Simulation summary

- chlorinated (-111) facet of m-HfO₂ carrying 9.2 Cl per square nanometre, ligand transfer Cl* + SiI(CH3)3 → I* + SiCl(CH3)3, which hands I to a top Hf atom (originally bonded to 4 O and 3 Cl), 1.31 nm² cell: RPBE//r²SCAN+rVV10 (remark: r2SCAN+rVV10 missed its lab check on barriers; a far lower form of the product probably exists; a lower path may exist; includes the strain of a crowded layer) reverse reaction barrier with an intermediate as the initial state 0.50 eV